DFT results

With r2SCAN, we obtain for ScMo2 [P63/mmc] a density of 7.25 g/cm3, an E_hull (compound itself excluded from the hull) of 37 meV per atom, an atomization energy per atom of 5.06 eV per atom and a DOS(EF) of 1.07 per eV per atom.
With r2SCAN, we obtain for CdGe8S [#160] a density of 5.14 g/cm3, an E_hull (compound itself excluded from the hull) of 50 meV per atom and an atomization energy per atom of 3.61 eV per atom.
With r2SCAN, we obtain for Fe3Ag3Zn2 [#123] a density of 9.02 g/cm3, an E_hull (compound itself excluded from the hull) of 48 meV per atom, an atomization energy per atom of 3.17 eV per atom and a DOS(EF) of 0.45 per eV per atom.
Calculations on AlSiS3 [#148] with r²SCAN+rVV10 yield a density of 2.61 g/cm3, an E_hull (compound itself excluded from the hull) of 40 meV per atom and an atomization energy per atom of 4.48 eV per atom.
Calculations on Cs4Pt3S5 [#167] with r2SCAN yield a density of 5.74 g/cm3, an E_hull (compound itself excluded from the hull) of 43 meV per atom and an atomization energy per atom of 3.86 eV per atom.
Calculations on MgBeSi2As4 [#121] with r2SCAN yield a density of 3.85 g/cm3, an E_hull (compound itself excluded from the hull) of 74 meV per atom and an atomization energy per atom of 3.58 eV per atom.
Calculations on Nb3V2O6 [#146] with r²SCAN+U yield a density of 6.13 g/cm3 and an E_hull (compound itself excluded from the hull) of 19 meV per atom.
With r²SCAN+U, we obtain for Li4CrVO6 [#5] a density of 3.81 g/cm3 and an E_hull (compound itself excluded from the hull) of 91 meV per atom.
Calculations on Ba12CoHf10TaO36 [R3m] with r²SCAN+rVV10 yield a density of 8.16 g/cm3, an E_hull (compound itself excluded from the hull) of 18 meV per atom and an atomization energy per atom of 7.06 eV per atom.
With r²SCAN+U, we obtain for Nb2VO4 [Pnnm] a density of 6.19 g/cm3 and an E_hull (compound itself excluded from the hull) of -22 meV per atom.
Calculations on Sn6As7P [C2] with r²SCAN+rVV10 yield a density of 5.53 g/cm3, an E_hull (compound itself excluded from the hull) of 26 meV per atom and an atomization energy per atom of 3.33 eV per atom.
With r2SCAN, we obtain for SrCaAl2Nb2O10 [Pc] a density of 4.22 g/cm3, an E_hull (compound itself excluded from the hull) of 25 meV per atom and an atomization energy per atom of 6.48 eV per atom.
Calculations on FeZn3 [#166] with r2SCAN yield a density of 7.98 g/cm3, an E_hull (compound itself excluded from the hull) of 26 meV per atom, an atomization energy per atom of 2.27 eV per atom and a DOS(EF) of 0.19 per eV per atom.
Calculations on Sc10Ti4N15 [#12] with r2SCAN yield a density of 4.40 g/cm3, an E_hull (compound itself excluded from the hull) of 31 meV per atom, an atomization energy per atom of 6.53 eV per atom and a DOS(EF) of 0.10 per eV per atom.
With r²SCAN+rVV10, we obtain for YAlH6 [#166] a density of 3.03 g/cm3, an E_hull (compound itself excluded from the hull) of 34 meV per atom and an atomization energy per atom of 3.14 eV per atom.
Calculations on CaTi3N4 [R-3m] with r2SCAN yield a density of 4.78 g/cm3, an E_hull (compound itself excluded from the hull) of 13 meV per atom, an atomization energy per atom of 6.19 eV per atom and a DOS(EF) of 0.26 per eV per atom.
With r²SCAN+rVV10, we obtain for Ba3PbTe4 [Pmmm] a density of 5.72 g/cm3 and an atomization energy per atom of 4.15 eV per atom.
With r2SCAN, we obtain for CsCl-type MgRh [#221] a density of 7.16 g/cm3, an E_hull (compound itself excluded from the hull) of -59 meV per atom, an atomization energy per atom of 4.04 eV per atom and a DOS(EF) of 0.45 per eV per atom.
With r2SCAN, we obtain for MgZr2N3 [#71] a density of 5.95 g/cm3, an E_hull (compound itself excluded from the hull) of 19 meV per atom, an atomization energy per atom of 6.30 eV per atom and a DOS(EF) of 0.20 per eV per atom.
With r²SCAN+rVV10, we obtain for LiIn2Al3S8 [Imm2] a density of 3.48 g/cm3, an E_hull (compound itself excluded from the hull) of 38 meV per atom and an atomization energy per atom of 4.17 eV per atom.
Calculations on Rb2HTeI [R3m] with r²SCAN+rVV10 yield a density of 3.55 g/cm3, an E_hull (compound itself excluded from the hull) of 44 meV per atom and an atomization energy per atom of 2.65 eV per atom.
Calculations on alpha-aluminium sulphide [#169] with r2SCAN yield a density of 2.28 g/cm3, an E_hull (compound itself excluded from the hull) of -67 meV per atom and an atomization energy per atom of 4.45 eV per atom. As measured, it has a density of 2.32 g/cm³ (single crystal) and a cohesive energy of 4.59 eV per atom (heats of formation).
With r²SCAN+U, we obtain for CdMnIn4O8 [#216] a density of 6.59 g/cm3 and an E_hull (compound itself excluded from the hull) of 4 meV per atom.
With rev-vdW-DF2, we obtain for PaTe5 [#63] a density of 6.63 g/cm3, an E_hull (compound itself excluded from the hull) of 71 meV per atom and a DOS(EF) of 0.60 per eV per atom.